crystal  space group  system  method  result
CuNiF6  R-3, No. 148  -  r2SCAN meta-GGA  net moment 0.1 μB/atom
BaS2O7  P-1, No. 2  -  r2SCAN meta-GGA  theoretical least direct gap 6.50 eV
Mn2Os  Pnma, No. 62  -  r2SCAN meta-GGA  largest atomic moment 3.44 μB; magnetisation 0.00 T; size of the spin polarisation at Fermi level 0.0 %; lead of parallel spins over the best other order -315 meV per magnetic atom
Cu2Mg3S4  P-43m  -  HSE06 hybrid DFT  theoretical least direct gap 2.43 eV
spinel CuZr2S4  -  element: Cu  PBEsol, harmonic  lowest optical phonon at Γ (negative if imaginary) by PBEsol 88 cm⁻¹; highest phonon at Γ without the LO shift by PBEsol 386 cm⁻¹; lowest phonon among the waves that double the cell (negative if imaginary) by PBEsol 55 cm⁻¹; most imaginary phonon (negative, or 0 if there is none) by PBEsol 0 cm⁻¹; top of the phonon spectrum by PBEsol 391 cm⁻¹; mean phonon frequency by PBEsol 213 cm⁻¹
RhOCl  Pmmn, No. 59  -  HSE06 hybrid DFT  theoretical band gap 1.7 eV
Rb2CuFeCl6  Fm-3m, No. 225  -  r2SCAN+U+rVV10  density 3.57 g/cm³; energy above competing phases 19 meV/atom
Sr2CuPtO6  I4/m  -  r2SCAN meta-GGA  largest atomic moment 0.80 μB; magnetisation 0.29 T; size of the spin polarisation at Fermi level 99 %; lead of parallel spins over the best other order 38 meV per magnetic atom